Computed values

- Rb2HOBr in P21/m, -0.5% uniaxial strain along [001]: rMS-RPBEl calculated direct band gap 4.001 eV
- NiLiCsF6 in P312, trigonal, at the lattice parameters of CsLiPdF6: HSE06 calculated direct band gap 4.714 eV
- Al4GaP2As3 in I-4m2, tetragonal: PBEsol calculated direct band gap 1.441 eV
- ZnHgCdMgTe4 in Pm, monoclinic: HSE06 calculated direct band gap 1.531 eV